Simulation summary

[RPBE//rev-vdW-DF2] reaction AlBr* + H* → Al* + HBr* on Al-terminated D023-ZrAl3(110) (remark: this method puts whole depositions too far uphill): energy of reaction with all species adsorbed separately = 1.51 eV
[r2SCAN with HSE06 band edges] ordered In₀.₅Al₀.₅P [P4̄m2], Pt dopant on an In site (Pt_{In}) (remark: spin-orbit coupling matters here, and is left out; less sure for a partly filled d or f shell; a charge may not be stable): (+/2+) charge transition level above the VBM = 0.03 eV, (+/2+) charge transition level below the CBM = 2.24 eV
[transition-state theory on RPBE//r2SCAN+rVV10] monoclinic HfO₂(1̄11) with hydroxyl coverages of 2.3 OH/nm² (terminal) and 2.3 OH/nm² (bridging), reaction O-H* + O-Zr(C5H5)(NMe2)2* → (O)2Zr(C5H5)(NMe2)* + HNMe2 (later ligand exchange; following O-H* + ZrCp(NMe2)3 → O-Zr(C5H5)(NMe2)2* + HNMe2; the grafted Zr is bonded to two O of the surface), 1.31 nm² cell (remark: r2SCAN+rVV10 missed its lab check on barriers; a higher saddle may lie on the way): lg(k/s⁻¹) at 100 °C = 1.7, lg(k/s⁻¹) at 200 °C = 4.2, lg(k/s⁻¹) at 300 °C = 5.8, lg(k/s⁻¹) at 400 °C = 6.9
[rev-vdW-DF2] reaction Al(CH3)* → Al* + CH3* on Al/Cu-terminated θ-CuAl2(101) (remark: this method puts whole depositions too far uphill): energy of reaction with all species adsorbed separately = 0.08 eV
[DD-r2SCAN] sapphire (Al₂O₃), Ni dopant on an Al site (Ni_{Al}), net spin 0 μB at charge +1 and 1 μB at charge 0 (remark: a lower electronic state was found; such values missed their lab check): PL band width W(0 K) for electron capture by the +1 state = 0.75 eV
[PBEsol on r2SCAN geometries] NbN [P6̄m2], Mn diffusing by the vacancy mechanism, on Nb's site, paired with a vacancy of Nb (remark: the same calculation in r2SCAN missed its lab check): activation energy of diffusion at a fixed vacancy concentration = 2.60 eV
[r2SCAN+rVV10] amorphous InGaZnO4, reaction Ga-O + HCl → Ga-Cl + H-O of one molecule with one Ga-O bond, at one 1.92 Å bond picked as typical, with the attacked Ga bonded to 5 O, and the leaving O to 1 Ga, 2 Zn and 1 In at angles of 102°, 105° and 109° to the bond, before the molecule comes (remark: a learned potential made the glass): Bader charge on Ga at the site of attack = 1.93 e, Bader charge on the leaving O atom = -1.27 e
[RPBE//r2SCAN+rVV10] hydroxylated m-ZrO₂ (001) surface, bridging OH density 7.5 nm⁻², following replacement of 1.9 OH nm⁻² by Cl, 1.07 nm² cell: vacuum level shift relative to the unmodified surface, referenced to the electrostatic potential deep in the slab = 0.64 eV